We ran PET-OMat-S (machine-learned potential) on MoWVSe6 in Cm, #8 (remark: doubtful: it includes the strain energy of another functional's geometry) and found that its mixing energy relative to Mo2VSe6 and W2VSe6 in the Cm structure is -1.385 meV atom⁻¹.